Simulation summary

| formula | symmetry | system | method | result |
|---|---|---|---|---|
| trigonal PtPbBiO<sub>6</sub> | P312, trigonal | (0001) biaxial strain, ε = -1.2% | r²SCAN | density of states within about 0.2 eV of the Fermi energy 0.303 states/eV per atom; elastic strain energy 2.835 meV per atom; half-trace of the in-plane stress tensor (compression negative) -2.726 GPa |
| VNb2C2 | R-3m | - | BEEF-vdW | density of states within about 0.2 eV of the Fermi energy 0.457 states/eV per atom |
| BaHgAsH | P4/nmm | -1.5% biaxial strain in the (001) plane | MGGAC | density of states within about 0.2 eV of the Fermi energy 0.039 states/eV per atom |
| A15 Mo<sub>3</sub>Ir | - | under uniaxial strain of +2% in the [111] direction | TPSS | density of states within about 0.2 eV of the Fermi energy 1.155 states/eV per atom |
| Nb3HfCN3 | I4mm | - | AM05 | density of states within about 0.2 eV of the Fermi energy 0.470 states/eV per atom |
| cubic MgCu<sub>2</sub>Sn | Fm-3m, cubic | - | LDA | density of states within about 0.2 eV of the Fermi energy 0.261 states/eV per atom; average band velocity magnitude at E<sub>F</sub> 9.074 10⁵ m/s |
| MoRuNi2 | I4/mmm | - | LAK | density of states within about 0.2 eV of the Fermi energy 1.378 states/eV per atom; average band velocity magnitude at E<sub>F</sub> 2.490 10⁵ m/s |
| trigonal TiSnPtSe<sub>6</sub> | P3m1, trigonal | - | r²SCAN | density of states within about 0.2 eV of the Fermi energy 0.137 states/eV per atom |
| Co2RuSi2 | I4/mmm | +2% biaxial strain in the (001) plane | mBEEF | density of states within about 0.2 eV of the Fermi energy 0.501 states/eV per atom; DOS spin polarization near E<sub>F</sub> -54.27 %; largest local magnetic moment (spin contribution) 1.281 μ_B; elastic strain energy -14.77 meV per atom; half-trace of the in-plane stress tensor (compression negative) 2.140 GPa |
| trigonal Ta<sub>5</sub>W | P-3m1, trigonal | under 8 GPa pressure | LDA | density of states within about 0.2 eV of the Fermi energy 1.011 states/eV per atom |
| tetragonal NbAu<sub>2</sub> | I4/mmm, tetragonal | - | r2SCAN+SOC | density of states within about 0.2 eV of the Fermi energy 0.582 states/eV per atom |
| Ti3N | Cmmm | on the lattice of Ti3O | optPBE-vdW | density of states within about 0.2 eV of the Fermi energy 0.685 states/eV per atom; average band velocity magnitude at E<sub>F</sub> 2.700 10⁵ m/s |
| cubic RhNi<sub>3</sub>Al<sub>4</sub> | Im-3m, cubic | - | rMS-RPBEl | density of states within about 0.2 eV of the Fermi energy 0.552 states/eV per atom |
| hexagonal LaCu<sub>2</sub>Ga<sub>3</sub> | P6/mmm, hexagonal | - | GGA-PBEsol | density of states within about 0.2 eV of the Fermi energy 0.308 states/eV per atom |
| orthorhombic CrP | Cmcm, orthorhombic | - | GGA-PBEsol | density of states within about 0.2 eV of the Fermi energy 0.960 states/eV per atom; average band velocity magnitude at E<sub>F</sub> 2.465 10⁵ m/s |
| hexagonal Ti<sub>4</sub>AuAsO<sub>2</sub> | P-6m2, hexagonal | - | OFR2 | density of states within about 0.2 eV of the Fermi energy 0.460 states/eV per atom |
| tetragonal MgTiGa<sub>2</sub> | P4/mmm, tetragonal | - | GGA-PBEsol | density of states within about 0.2 eV of the Fermi energy 0.371 states/eV per atom; average band velocity magnitude at E<sub>F</sub> 5.314 10⁵ m/s |
| tetragonal CoPtSi<sub>4</sub> | P4/mmm, tetragonal | under 3 GPa pressure | GGA-PBEsol | density of states within about 0.2 eV of the Fermi energy 0.205 states/eV per atom; Drude plasma energy ħω_p averaged over directions 5.073 eV; ω<sub>p</sub> (basal plane) 5.289 eV; c-axis Drude plasma frequency 4.611 eV; ρ<sub>0λ</sub> averaged over transport directions 16.28 10⁻¹⁶ Ω m²; ρλ perpendicular to the c-axis 15.38 10⁻¹⁶ Ω m² |
| tetragonal CdVPd<sub>2</sub> | P4/mmm, tetragonal | - | HISS | density of states within about 0.2 eV of the Fermi energy 0.408 states/eV per atom; average band velocity magnitude at E<sub>F</sub> 5.940 10⁵ m/s |
| tetragonal TaPd<sub>2</sub>Ni | P4/mmm, tetragonal | (001) biaxial strain, ε<sub>∥</sub> = -3.6%, ε<sub>⊥</sub> = 0 | GGA-PBEsol | density of states within about 0.2 eV of the Fermi energy 1.582 states/eV per atom; average band velocity magnitude at E<sub>F</sub> 1.963 10⁵ m/s; largest local magnetic moment (spin contribution) 0.000 μ_B; elastic strain energy 66.42 meV per atom; half-trace of the in-plane stress tensor (compression negative) -23.13 GPa |
| cubic CoIn<sub>4</sub> | Pm-3m, cubic | - | HSE06 | density of states within about 0.2 eV of the Fermi energy 0.308 states/eV per atom |
| hexagonal BaAuAs | P-6m2, hexagonal | - | LDA | density of states within about 0.2 eV of the Fermi energy 0.267 states/eV per atom; average band velocity magnitude at E<sub>F</sub> 2.620 10⁵ m/s |
| orthorhombic TaNb<sub>2</sub>N | Cmmm, orthorhombic | - | MS1 | density of states within about 0.2 eV of the Fermi energy 0.579 states/eV per atom; average band velocity magnitude at E<sub>F</sub> 4.052 10⁵ m/s |
| cubic InAuSn | F-43m, cubic | - | WC | density of states within about 0.2 eV of the Fermi energy 0.350 states/eV per atom; average band velocity magnitude at E<sub>F</sub> 10.66 10⁵ m/s |
| Co2TaSi2 | I4/mmm | - | r2SCAN+SOC | density of states within about 0.2 eV of the Fermi energy 0.414 states/eV per atom |
| Cu5ZnSe | P4/mmm | - | HSEsol | density of states within about 0.2 eV of the Fermi energy 0.232 states/eV per atom |
| rhombohedral VSiC<sub>2</sub> | R3m, rhombohedral | at the lattice parameters of MoSiC<sub>2</sub> | r2SCAN-L | density of states within about 0.2 eV of the Fermi energy 0.582 states/eV per atom; average band velocity magnitude at E<sub>F</sub> 2.205 10⁵ m/s |
| orthorhombic AuSnSb | Pmn2<sub>1</sub>, orthorhombic | at the lattice parameters of NiSnSb | LDA | density of states within about 0.2 eV of the Fermi energy 0.418 states/eV per atom |
| rhombohedral Y<sub>2</sub>In<sub>2</sub>S | R-3m, rhombohedral | (0001) biaxial strain, ε = +1% | r2SCAN+D3(BJ) | density of states within about 0.2 eV of the Fermi energy 0.582 states/eV per atom; elastic strain energy 1.440 meV per atom; half-trace of the in-plane stress tensor (compression negative) 0.862 GPa |
| tetragonal Ni<sub>2</sub>AuCu<sub>3</sub> | P4/mmm, tetragonal | - | HISS | density of states within about 0.2 eV of the Fermi energy 0.204 states/eV per atom |
| Cs2AuCdI | P4/nmm | at 8 GPa | HSE06 | density of states within about 0.2 eV of the Fermi energy 0.116 states/eV per atom |
| hexagonal AgCuAl | P-6m2, hexagonal | - | r2SCAN-L | density of states within about 0.2 eV of the Fermi energy 0.209 states/eV per atom; average band velocity magnitude at E<sub>F</sub> 11.01 10⁵ m/s |